Calculated properties

formula & symmetry & case & functional & remark & result \\
\hline
(11-20) SrCoGe$_{2}$ surface & R-3m & 8.0 Å thick & hybrid DFT (HSE06) & doubtful & largest on-site spin moment 1.903 Bohr magnetons \\
(1 0 0) RbMgSb surface & P4/nmm & 12.1 Å thick & r2SCAN+D3(BJ) & doubtful: it includes the strain energy of another functional's geometry & surface energy per unit area 0.5 J/m2 \\
MnPt$_{2}$Sn$_{4}$ & R-3m & - & DFT (LDA) & doubtful: it includes the strain energy of another functional's geometry & ΔH$_{f}$ -0.2 eV atom⁻¹ \\
Hf$_{3}$ZrS$_{7}$Te & P3m1 & - & optB88-vdW & doubtful & electronic DOS in a window of about ±0.4 eV centered on the Fermi energy 0.172 states/eV per atom \\
TiVO4 & Imm2 & (010) surface, 7.5 Å film & HSEsol & - & conduction band minimum below the vacuum level 4.4 eV \\
(0 0 1) PdNi$_{4}$Cu$_{4}$ surface & I4/mmm & 5.3 Å thick & r2SCAN+rVV10 & - & work function φ 4.8 eV \\
V$_{10}$CuAu & C2/m & - & PET-OMAD-S (machine-learned potential) & - & cell volume per atom 13 A^3/atom \\
Hf$_{6}$GaP$_{2}$ & P-62m & - & SOGGA & - & calculated energy gap 0.0 eV \\